DFT results

[rev-vdW-DF2] aminated monoclinic HfO2(001), with 3.8 bridging NH2 and 3.8 bridging OH per nm², band of the antisymmetric Si-C stretch of CH3 bonded to Si (mixed with the rock of CH3 bonded to Si; 2 modes per cell) at the reacting site after the step N-H* + SiMe3(NMe2) → N-SiMe3* + HNMe2, 1.1 nm² cell (remark: such values missed their lab check in r2SCAN+rVV10; the product may have lower forms): harmonic wavenumber (intensity-weighted mean) = 668 cm-1
[r²SCAN+rVV10] α-cristobalite SiO2(101) with 4.9 single silanols per nm², band of the O-H stretch of OH bonded to Hf and Zn (one mode per cell) at the reacting site after the step Hf-O-H* + ZnEt2 → Hf-O-ZnEt* + C2H6 (earlier: HfCl4 binds at O-H and loses Cl as HCl, then H2O replaces the grafted group's Cl with OH, releasing HCl (three times)), 1.6 nm² cell (remark: such values missed their lab check in r2SCAN+rVV10; the product may have lower forms): harmonic wavenumber = 3851 cm-1, anharmonic wavenumber (Morse estimate) = 3664 cm-1, harmonic wavenumber with D in place of H = 2805 cm-1
[RPBE at r²SCAN's lattice] 4H-carborundum, carbon-magnesium pair (C(Si)–Mg(Si)), 4H polytype, charge +1, Cs symmetry, local vibrational mode: the highest of 4, mainly a stretch of C-C (remark: the ground state's spin is unsure): harmonic wavenumber = 1209 cm-1
[r²SCAN+rVV10] hydroxylated α-Al2O3(0001), with 15.3 bridging OH per nm², band of the bend of OH bonded to two Al (the 2nd highest in wavenumber of 3 such; 5 modes per cell) at the reacting site after the step O-H* + (O)2MoF4* → (O)3MoF3* + HF (earlier: MoF6 binds at O-H and loses F as HF, then the grafted group loses F as HF to another O-H), 1.4 nm² cell (remark: such values missed their lab check in r2SCAN+rVV10; the product may have lower forms): harmonic wavenumber (intensity-weighted mean) = 907 cm-1, harmonic wavenumber with D in place of H = 692 cm-1
[r²SCAN+rVV10] bare amorphous InGaZnO4, band of the symmetric C-H stretch of CH3 bonded to Ga (one mode per cell) at the reacting site before the step AlMe2* → AlMe* + Me* (earlier: AlMe3 monomer dissociates at its bond to Me), 1.2 nm² cell (remark: such values missed their lab check in r2SCAN+rVV10; one small patch, and a learned potential made the glass): harmonic wavenumber = 3026 cm-1, anharmonic wavenumber (Morse estimate) = 2898 cm-1, harmonic wavenumber with D in place of H = 2170 cm-1
[r²SCAN+rVV10] bare (110) surface of GaAs, band of the As-Si stretch of Si bonded to As and three C (one mode per cell) at the reacting site after the step SiMe3(NMe2) → SiMe3* + NMe2*, cell covering 1.4 square nanometres (remark: the product may have lower forms): harmonic wavenumber = 337 cm-1, harmonic wavenumber with D in place of H = 317 cm-1
[HSE06-D3(BJ)] bare (100) surface of MgO, band of the rock of CH3 bonded to Si (the highest in wavenumber of 3 such; 2 modes per cell) at the reacting site after the step SiMe3(NMe2) → SiMe3* + NMe2*, cell covering 1.4 square nanometres (remark: such values missed their lab check in r2SCAN+rVV10; the product may have lower forms): harmonic wavenumber (intensity-weighted mean) = 860 cm-1
[r²SCAN+rVV10] otherwise hydrogen-terminated Si(110) surface, band of the Sn-H stretch of SnH3 bonded to Si (one mode per cell) at the reacting site after the step SnH4(g) → SnH3* + H* (at two bonded surface atoms (bare Si and bare Si)), cell covering 1.3 square nanometres (remark: the product may have lower forms): harmonic wavenumber = 1927 cm-1, anharmonic wavenumber (Morse estimate) = 1862 cm-1, harmonic wavenumber with D in place of H = 1369 cm-1
[rev-vdW-DF2] β-Si3N4(0001) with NH2 and NH coverages of 6.0 and 6.0 nm⁻², band of the Si-N stretch of NH2 bonded to Hf and Si (mixed with the motion of the slab's own bonds; symmetric Si-N stretch of N bonded to Hf and two Si; 5 modes per cell) at the reacting site after the step N-HfCl2(NH2)* + NH3 → N-HfCl(NH2)2* + HCl (earlier: HfCl4 binds at N-H and loses Cl as HCl, then NH3 replaces the grafted group's Cl with NH2, releasing HCl), cell covering 1.5 square nanometres (remark: such values missed their lab check in r2SCAN+rVV10; the product may have lower forms; less sure, as it couples to atoms that were held): harmonic wavenumber (intensity-weighted mean) = 797 cm-1
[PBEsol] pristine Mo(110) slab, band of the bend of CH bonded to two C and Co (the 6th highest in wavenumber of 6 such; 5 modes per cell) at the reacting site after the step CoCp(CO)2 → Co(C5H5)(CO)* + CO*, cell covering 1.1 square nanometres (remark: such values missed their lab check in r2SCAN+rVV10; the product may have lower forms): harmonic wavenumber (intensity-weighted mean) = 793 cm-1
[PBEsol] pristine Ir(111) slab, band of the Ir-C stretch of CH2 bonded to C and Ir (one mode per cell) at the reacting site before the step ZnEt* → Zn* + Et* (earlier: ZnEt2 dissociates at its bond to Et), cell covering 1.0 square nanometres (remark: such values missed their lab check in r2SCAN+rVV10): harmonic wavenumber = 479 cm-1
[r2SCAN] wurtzite GaN (P63mc), Fe on Ga's site next to Si on Ga's site, charge 0, C1 symmetry, local vibrational mode: the 7th highest of 8, in a phonon gap (remark: its lab check passed, but had no case like this): harmonic wavenumber = 396 cm-1, harmonic wavenumber (³⁰Si in place of ²⁸Si at the defect's Si) = 391 cm-1
[PBEsol at r²SCAN's lattice] cuprite red copper oxide, chlorine-hydrogen pair (Cl(O)–H(i)), charge 0, C1 symmetry, local vibrational mode: the highest of 3, mainly a stretch of Cu-H (remark: the structure may be metastable in r2SCAN; may depend on the cell's size and k-points): harmonic wavenumber = 1467 cm-1
[r2SCAN] wurtzite aluminium nitride, beryllium-oxygen pair (Be(Al)–O(N)), charge 0, Cs symmetry, local vibrational mode: the only one, in a phonon gap (remark: its lab check passed, but had no case like this): harmonic wavenumber = 599 cm-1
[rev-vdW-DF2] bare Ru(0001), band of the rock of CH3 bonded to N (the lower in wavenumber of 2 such; one mode per cell) at the reacting site after the step NMe2* → MeN=CH2* + H* (earlier: NMe2 is adsorbed alone), 1.0 nm² cell (remark: such values missed their lab check in r2SCAN+rVV10; the product may have lower forms): harmonic wavenumber = 1054 cm-1
[RPBE at r²SCAN's lattice] zincite (zinc monoxide), aluminum-sodium pair (Al(Zn)–Na(Zn)), charge 0, C1 symmetry, local vibrational mode: the highest of 7, mainly a stretch of O-Al (remark: its lab check passed, but had no case like this): harmonic wavenumber = 764 cm-1
[r²SCAN+rVV10] bare (110) surface of InAs, band of the In-O stretch of O bonded to In and Mo (mixed with the skeletal bend at Mo bonded to As, Cl and two O; skeletal bend at In bonded to three As and O; one mode per cell) at the reacting site after the step MoO2Cl2 → MoO2Cl* + Cl*, cell covering 1.6 square nanometres (remark: the product may have lower forms): harmonic wavenumber = 331 cm-1
[PBEsol] pristine Rh(111) slab, band of the C-C stretch of CH bonded to two C and Rh (mixed with the bend of CH bonded to two C and Rh; skeletal bend at CH bonded to two C and Rh; the 3rd highest in wavenumber of 3 such; one mode per cell) at the reacting site after the step RuCp2 → Ru(C5H5)* + C5H5*, cell covering 1.0 square nanometres (remark: such values missed their lab check in r2SCAN+rVV10; the product may have lower forms): harmonic wavenumber = 913 cm-1
[r2SCAN] anatase TiO2 (I41/amd), Mg on Ti's site next to interstitial H, charge -1, C1 but nearly Cs symmetry, local vibrational mode: the 2nd highest of 2, a bend or wag of H across its bond to O: harmonic wavenumber = 967 cm-1, harmonic wavenumber (¹⁸O in place of ¹⁶O at an O 0.97 Å from the defect's H) = 965 cm-1
[HSE06] molybdenite (moly disulfide) (P6_3/mmc), nitrogen-tantalum pair (N(S)–Ta(Mo)), 2H polytype, at the measured lattice, charge -1, Cs symmetry, local vibrational mode: the 3rd highest of 3: harmonic wavenumber = 527 cm-1
[RPBE at r²SCAN's lattice] cubic Y2O3 (Ia-3), Hf on Y's site next to interstitial H, charge 0, C1 symmetry, local vibrational mode: the 3rd highest of 3: harmonic wavenumber = 930 cm-1
[r²SCAN+rVV10] Ge(100)-(2×1), with one OH and one H on each dimer, and every OH on the same side of the row, band of the rock of CH3 bonded to Si (mixed with the antisymmetric Si-C stretch of CH3 bonded to Si; the 3rd highest in wavenumber of 3 such; 2 modes per cell) at the reacting site after the step O-H* + SiMe3(NMe2) → O-SiMe3* + HNMe2, 1.3 nm² cell (remark: the product may have lower forms): harmonic wavenumber (intensity-weighted mean) = 682 cm-1, harmonic wavenumber with D in place of H = 534 cm-1
[rev-vdW-DF2] m-WO3(001) surface without adsorbates, band of the Mo-O stretch of O bonded to Mo (one mode per cell) at the reacting site after the step MoO2Cl2 → MoO2Cl* + Cl*, cell covering 1.1 square nanometres (remark: such values missed their lab check in r2SCAN+rVV10; the product may have lower forms): harmonic wavenumber = 998 cm-1